Computed values

We ran r²SCAN+rVV10 on wurtzite-structure AlN containing 8.33 at.% zinc and 8.33 at.% silicon relative to total cations (uniform switching path through layered-hexagonal, (0001) film, ε_biax = 0%, one quasirandom Al40Zn4Si4N48 cell) (remark: this method missed its lab check; real films switch at far lower fields) and found that its intrinsic coercive field from the path's steepest slope (forward) is 39.1 MV/cm and its intrinsic coercive field from the path's steepest slope (backward) is 39.8 MV/cm.

We ran PBEsol on wz-GaN with Zr and compensating vacancies on 12.5% and 4.17% of the cation lattice sites, respectively (stress-free, one Ga40Zr6N48 SQS, homogeneous ferroelectric reversal along the path through the layered-hexagonal nonpolar reference) (remark: the same calculation in r2SCAN+rVV10 missed its lab check; real films switch at far lower fields) and found that its intrinsic coercive field from the path's steepest slope (forward) is 26.2 MV/cm and its intrinsic coercive field from the path's steepest slope (backward) is 26.1 MV/cm.

When Ca-doped polar orthorhombic ZrO2 (Pca2₁) with Ca on 3.12% of cation sites and charge-compensating vacancies on 1.56% of O sites (ε = +2% (biaxial), (001) film, Zr31CaO63 SQS supercell, uniform P reversal along the tetragonal-mediated path) is calculated with r²SCAN+rVV10 (remark: this method missed its lab check; the tetragonal structure is no minimum here, so the path may pass by others; real films switch at far lower fields), the intrinsic coercive field from the path's steepest slope (forward) is 6.5 MV/cm and the intrinsic coercive field from the path's steepest slope (backward) is 5.2 MV/cm.

We ran LDA on wurtzite GaN doped with 25% Sc on the cation sites (uniform switching path through layered-hexagonal, (0001) film, ε_biax = -1%, one quasirandom Ga36Sc12N48 cell) (remark: the same calculation in r2SCAN+rVV10 missed its lab check; real films switch at far lower fields) and found that its intrinsic coercive field from the path's steepest slope (forward) is 34.4 MV/cm and its intrinsic coercive field from the path's steepest slope (backward) is 34.5 MV/cm.

We ran r2SCAN on wurtzite GaN with Lu on 4.17% of the cation sites (stress-free, one quasi-random Ga46Lu2N48 cell, uniform polarization reversal through the layered hexagonal structure) (remark: the same calculation in r2SCAN+rVV10 missed its lab check; real films switch at far lower fields) and found that its intrinsic coercive field from the path's steepest slope (forward) is 37.6 MV/cm and its intrinsic coercive field from the path's steepest slope (backward) is 37.5 MV/cm.

When wurtzite AlN with Sc on 33.3% of the cation sites (stress-free, one quasi-random Al32Sc16N48 cell, uniform polarization reversal through the layered hexagonal structure) is calculated with LDA (remark: the same calculation in r2SCAN+rVV10 missed its lab check; real films switch at far lower fields), the intrinsic coercive field from the path's steepest slope (forward) is 8.3 MV/cm and the intrinsic coercive field from the path's steepest slope (backward) is 8.2 MV/cm.

When wurtzite AlN doped with 33.3% Gd on the cation sites (uniform switching path through layered-hexagonal, (0001) film, ε_biax = 0%, one quasirandom Al32Gd16N48 cell) is calculated with LDA (remark: the same calculation in r2SCAN+rVV10 missed its lab check; real films switch at far lower fields), the intrinsic coercive field from the path's steepest slope (forward) is 31.8 MV/cm and the intrinsic coercive field from the path's steepest slope (backward) is 32.3 MV/cm.

We ran PBEsol on Cd-doped polar orthorhombic HfO2 (Pca2₁) with Cd on 6.25% of cation sites and charge-compensating vacancies on 3.12% of O sites (zero external stress, single Hf30Cd2O62 SQS cell, concerted ferroelectric switching via tetragonal geometry) (remark: the same calculation in r2SCAN+rVV10 missed its lab check; the tetragonal structure is distorted; real films switch at far lower fields) and found that its intrinsic coercive field from the path's steepest slope (forward) is 16.3 MV/cm and its intrinsic coercive field from the path's steepest slope (backward) is 11.7 MV/cm.

We ran LDA on wurtzite-structure AlN containing 25 at.% magnesium and 12.5 at.% tantalum relative to total cations (uniform switching path through layered-hexagonal, (0001) film, ε_biax = +1%, one quasirandom Al30Mg12Ta6N48 cell) (remark: the same calculation in r2SCAN+rVV10 missed its lab check; real films switch at far lower fields) and found that its intrinsic coercive field from the path's steepest slope (forward) is 13.4 MV/cm and its intrinsic coercive field from the path's steepest slope (backward) is 12.3 MV/cm.

We ran LDA on wurtzite Ga0.75Sc0.25N with Y on 4.17% of the cation sites (stress-free, one quasi-random Ga34Sc12Y2N48 cell, uniform polarization reversal through the layered hexagonal structure) (remark: the same calculation in r2SCAN+rVV10 missed its lab check; real films switch at far lower fields) and found that its intrinsic coercive field from the path's steepest slope (forward) is 22.0 MV/cm and its intrinsic coercive field from the path's steepest slope (backward) is 21.8 MV/cm.

We ran PBEsol on oxygen-deficient ferroelectric o-phase HfO2 (Pca2_1), uncompensated, O-site vacancy fraction 1.56% ((001) film at +2% biaxial strain, Hf32O63 cell, uniform polarization reversal with the polar and spacer layers swapping roles) (remark: the same calculation in r2SCAN+rVV10 missed its lab check; real films switch at far lower fields) and found that its intrinsic coercive field from the path's steepest slope (forward) is 37.6 MV/cm and its intrinsic coercive field from the path's steepest slope (backward) is 30.0 MV/cm.

We ran PBEsol on La,Gd-codoped polar orthorhombic (Pca2_1) ZrO2 with La on 3.12% and Gd on 3.12% of the cation sites and compensating vacancies on 1.56% of the O sites (stress-free, one SQS (Zr30LaGdO63), homogeneous switching, polar layers become spacers and spacers become polar) (remark: the same calculation in r2SCAN+rVV10 missed its lab check; real films switch at far lower fields) and found that its intrinsic coercive field from the path's steepest slope (forward) is 7.6 MV/cm and its intrinsic coercive field from the path's steepest slope (backward) is 6.4 MV/cm.